When zinc replacing copper in CuAg3F8 in R-3m (1 in 4) is calculated with DFT-r2SCAN, the total spin magnetic moment of the cell is 3 Bohr magnetons and the largest atomic spin magnetic moment is 1.077 Bohr magnetons.

We ran DFT-r2SCAN on a neutral hydrogen interstitial in KCsSiH6 in F-43m (72-atom cell) and found that its maximum change in position of a host atom is 1.845 angstrom.